{"compound": "melt-quenched amorphous InGaZnO4 (quench rate 270 K/ps)", "system": "Ga atom (bonded to 5 O; 3.59 Å from the defect) at interstitial H (charge -1; as H on metal; nearest metals Ga at 1.7 Å, In at 2.3 Å, Ga at 2.5 Å, Ga at 2.6 Å and Zn at 3.1 Å)", "method": "r²SCAN", "remark": "such values missed their lab check; a learned potential made the glass; usually not the lowest form at this charge", "⁷¹Ga quadrupole coupling C_Q (eQV_zz/h) [MHz]": 15.4, "electric field gradient asymmetry parameter": 0.87}